Simulation summary

According to PET-MAD-S 1.6 (machine-learned potential), trigonal Al₃In₃N₅P (space group P3m1) has a cell volume per atom of 14.3 Å^3/atom.
According to PBE, orthorhombic ordered Zr₀.₅Ti₀.₅O₂ (space group Pmn2₁) (uniaxially strained by +3% along [100], zero transverse strain) has a strain energy per atom of 10.42 meV atom⁻¹ and a σ (uniaxial, tension positive) of 5.732 GPa.